Relaxed structures from a DFT study of interstitial H in amorphous In-Ga-Sn oxide (In:Ga:Sn = 4:1:1)

They can include metastable forms and reference structures, such as a clean host or a free molecule. Learned potentials proposed many of the starting structures, and made any amorphous part.

A periodic cell (Ga10HIn40O95Sn10, charge -1), relaxed in r2SCAN:
156
Lattice="12.7366 0 0 0 12.7366 0 0 0 12.7366" pbc="T T T"
In 1.074 8.249 0.018
O 11.708 8.42 0.229
O 12.533 0.304 0.345
O 10.167 11.424 0.505
O 2.854 5.046 0.56
In 3.418 0.921 0.833
O 9.596 1.615 0.816
O 12.316 3.181 0.757
In 0.574 5.127 0.8
O 4.486 2.703 0.907
In 10.236 3.692 1.001
O 11.145 5.767 0.958
In 0.981 11.437 0.986
O 6.628 12.254 0.971
Ga 10.869 0.312 1.185
O 2.09 9.624 1.338
O 5.464 7.132 1.389
In 7.42 8.107 1.366
O 8.158 4.457 1.505
In 6.501 2.913 1.691
O 4.664 10.092 1.693
O 9.496 8.323 1.758
O 0.744 7.045 1.94
O 12.233 10.717 2.237
In 11.372 7.441 2.276
In 10.145 10.198 2.269
In 3.188 3.905 2.416
O 2.202 1.56 2.505
O 4.624 0.263 2.598
Sn 5.988 11.34 2.626
In 0.233 2.283 2.673
O 1.043 4.286 2.687
O 5.312 4.41 2.728
O 7.197 9.656 2.829
O 11.598 0.781 2.859
Ga 3.295 9.932 2.975
O 10.485 3.766 3.084
O 2.221 11.517 3.213
O 3.23 5.952 3.259
Sn 5.227 6.321 3.277
O 7.277 6.779 3.349
In 8.786 5.133 3.406
Ga 1.756 6.977 3.508
O 6.75 2.537 3.709
O 9.72 11.558 3.671
O 10.484 6.319 3.893
O 2.169 8.74 3.931
In 0.532 10.039 3.893
Sn 3.197 0.454 3.963
O 11.544 8.81 3.958
O 7.122 12.111 4.056
In 11.977 4.713 4.221
O 4.684 10.569 4.192
O 3.706 2.844 4.305
O 4.846 7.861 4.523
In 6.873 8.549 4.601
Ga 5.434 3.496 4.703
In 11.25 12.506 4.681
O 0.337 2.916 4.784
O 0.509 6.378 4.789
In 6.847 1.048 5.126
O 8.213 4.694 5.338
O 5.42 5.277 5.26
In 8.542 11.095 5.333
O 0.198 11.472 5.313
O 8.812 8.922 5.442
O 2.055 0.934 5.503
In 10.523 7.718 5.47
O 4.691 0.146 5.626
O 10.553 1.357 5.757
In 2.236 3.163 5.796
O 6.755 10.132 6.145
O 11.273 4.453 6.184
Sn 4.858 10.834 6.196
O 5.884 2.465 6.312
Ga 6.974 5.638 6.297
O 10.379 11.307 6.35
O 2.508 5.29 6.368
O 2.806 10.816 6.365
In 4.255 7.186 6.48
O 7.91 0.084 6.638
O 6.555 7.404 6.574
In 12.043 2.516 6.674
Ga 9.538 4.512 6.763
Sn 0.866 6.464 6.815
O 9.278 6.508 6.799
Sn 1.405 12.21 6.759
O 2.185 7.955 6.862
O 8.698 2.82 7.069
Ga 9.448 1.116 7.208
O 11.845 7.348 7.158
Sn 4.612 1.061 7.507
O 3.551 2.769 7.521
In 7.895 8.749 7.526
O 4.463 9.174 7.464
O 12.724 0.566 7.609
O 1.016 3.283 7.574
Ga 2.465 9.537 7.742
In 11.305 10.437 7.91
O 6.741 4.919 7.972
O 0.733 10.551 8.004
O 5.339 11.755 8.003
O 9.958 8.905 8.107
O 2.799 0.25 8.194
O 10.912 2.272 8.448
In 7.168 2.988 8.412
In 2.957 4.731 8.403
O 4.306 6.281 8.379
Sn 10.177 6.921 8.582
O 9.948 4.884 8.661
O 9.429 12.733 8.706
O 1.15 5.92 8.76
O 6.055 1.34 8.895
In 1.775 1.931 8.944
In 7.357 12.231 8.864
O 8.158 7.303 9.241
O 7.264 10.016 9.215
In 11.372 0.474 9.45
In 5.013 9.875 9.451
O 2.854 10.059 9.506
In 6.014 6.149 9.55
O 11.614 11.146 9.9
O 8.469 2.688 10.05
O 2.733 3.496 10.017
Sn 10.375 3.457 10.038
In 1.203 11.255 10.104
O 0.722 0.623 10.243
O 11.332 6.708 10.207
H 7.333 5.036 10.324
Ga 0.135 5.615 10.257
O 12.366 3.848 10.518
O 5.792 8.04 10.459
Sn 7.767 8.569 10.818
O 7.669 12.4 10.988
O 10.8 1.669 11.11
O 9.742 8.807 11.08
O 5.133 10.9 11.28
O 5.049 5.188 11.385
In 8.528 1.399 11.742
O 9.762 4.503 11.747
O 0.829 6.284 11.818
In 11.12 10.19 11.802
O 0.569 10.257 11.829
In 0.167 1.989 11.861
In 3.61 3.637 11.876
O 3.074 8.217 11.975
In 7.649 4.77 12.075
In 10.323 6.941 12.11
Ga 6.726 11.337 12.168
O 8.089 6.93 12.291
O 2.183 2.187 12.369
O 7.055 2.765 12.455
O 7.329 9.6 12.487
In 4.168 6.632 12.593
In 3.703 10.122 12.595
O 2.716 11.992 12.622

A periodic cell (Ga10HIn40O95Sn10, charge -1), relaxed in HSE06:
156
Lattice="12.7366 0 0 0 12.7366 0 0 0 12.7366" pbc="T T T"
In 1.062 8.258 0.03
O 11.706 8.451 0.239
O 12.545 0.317 0.36
O 10.196 11.434 0.5
O 2.824 5.036 0.565
In 3.4 0.942 0.84
O 9.612 1.625 0.794
O 12.321 3.183 0.766
In 0.553 5.135 0.814
O 4.467 2.715 0.891
In 10.252 3.695 1.022
O 11.139 5.791 0.956
In 0.97 11.436 0.971
O 6.608 12.193 0.978
Ga 10.88 0.329 1.181
O 2.057 9.635 1.333
O 5.48 7.11 1.387
In 7.429 8.109 1.358
O 8.181 4.465 1.527
In 6.48 2.962 1.678
O 4.631 10.066 1.707
O 9.497 8.353 1.784
O 0.724 7.045 1.947
O 12.241 10.736 2.249
In 11.357 7.441 2.29
In 10.178 10.216 2.254
In 3.183 3.938 2.42
O 2.179 1.523 2.507
O 4.602 0.235 2.597
Sn 5.963 11.302 2.628
In 0.237 2.283 2.683
O 1.047 4.28 2.685
O 5.297 4.429 2.71
O 7.146 9.613 2.831
O 11.585 0.797 2.864
Ga 3.274 9.929 2.988
O 10.498 3.792 3.092
O 3.239 5.99 3.228
O 2.207 11.497 3.237
Sn 5.239 6.324 3.283
In 8.794 5.133 3.433
O 7.279 6.766 3.356
Ga 1.744 6.976 3.507
O 6.715 2.526 3.675
O 9.734 11.526 3.689
Sn 3.179 0.423 3.946
O 10.486 6.321 3.906
O 2.147 8.741 3.924
In 0.522 10.044 3.897
O 11.561 8.796 3.966
O 7.119 12.074 4.029
In 11.982 4.711 4.244
O 4.668 10.561 4.202
O 3.683 2.867 4.281
O 4.87 7.838 4.55
In 6.895 8.524 4.612
Ga 5.415 3.477 4.696
In 11.24 12.511 4.684
O 0.335 2.914 4.786
O 0.516 6.369 4.794
In 6.814 1.016 5.064
O 5.431 5.253 5.248
In 8.537 11.085 5.332
O 0.182 11.472 5.316
O 8.227 4.709 5.368
O 2.058 0.917 5.481
In 10.534 7.716 5.477
O 8.82 8.917 5.459
O 4.684 0.133 5.615
O 10.569 1.363 5.762
In 2.231 3.142 5.787
O 6.752 10.115 6.137
O 11.282 4.436 6.193
Sn 4.866 10.838 6.196
O 5.89 2.433 6.263
Ga 6.947 5.6 6.324
O 2.461 5.258 6.366
O 2.812 10.821 6.377
O 10.357 11.338 6.372
In 4.281 7.22 6.5
O 7.906 0.091 6.574
O 6.578 7.382 6.589
In 12.048 2.511 6.688
Sn 1.409 12.211 6.745
Ga 9.557 4.525 6.786
Sn 0.883 6.471 6.816
O 9.321 6.51 6.813
O 2.208 7.948 6.878
O 8.717 2.838 7.11
O 11.869 7.342 7.15
Ga 9.416 1.111 7.161
Sn 4.632 1.082 7.471
O 3.579 2.779 7.47
In 7.914 8.735 7.532
O 4.471 9.192 7.471
O 12.721 0.536 7.601
O 1.038 3.222 7.577
Ga 2.468 9.544 7.741
In 11.315 10.44 7.886
O 6.727 4.908 8.016
O 0.729 10.544 7.994
O 5.357 11.766 7.989
O 9.989 8.905 8.089
O 2.82 0.267 8.151
O 4.286 6.244 8.339
In 2.937 4.698 8.378
O 10.953 2.293 8.469
In 7.209 2.996 8.461
Sn 10.2 6.929 8.585
O 9.383 0.066 8.701
O 9.977 4.895 8.682
O 1.144 5.897 8.755
O 6.075 1.351 8.853
In 7.35 12.238 8.868
In 1.792 1.896 8.951
O 8.212 7.314 9.241
O 7.279 10.023 9.205
In 11.358 0.483 9.428
In 5.02 9.886 9.447
O 2.851 10.076 9.496
In 5.93 6.128 9.578
O 11.59 11.163 9.871
O 2.774 3.445 9.98
Sn 10.41 3.462 10.047
O 8.492 2.729 10.092
In 1.177 11.245 10.077
O 0.723 0.605 10.232
O 11.342 6.727 10.211
Ga 0.142 5.632 10.266
H 7.266 5.066 10.389
O 5.824 8.045 10.398
O 12.38 3.868 10.543
Sn 7.783 8.558 10.798
O 7.641 12.427 10.999
O 10.823 1.666 11.098
O 9.747 8.83 11.087
O 4.908 5.23 11.335
O 5.124 10.872 11.285
In 8.523 1.415 11.746
O 9.807 4.487 11.765
O 0.813 6.299 11.838
In 11.119 10.208 11.783
O 0.553 10.271 11.806
In 0.162 1.984 11.862
In 3.566 3.644 11.865
O 3.071 8.22 12.019
In 7.741 4.776 12.088
In 10.351 6.979 12.111
Ga 6.721 11.32 12.16
O 2.172 2.179 12.349
O 8.132 6.936 12.295
O 7.074 2.801 12.47
O 7.326 9.579 12.457
In 4.129 6.621 12.643
In 3.692 10.127 12.611
O 2.727 11.993 12.668
